DFT results

LDA gives MoWCoNi (space group P4/nmm, no. 129) (superlattice with a 1 + 1 repeat) a N(E) within ~0.4 eV of E_F of 0.871 states/eV per atom and a largest local spin magnetic moment μ_spin of 0.000 Bohr magnetons.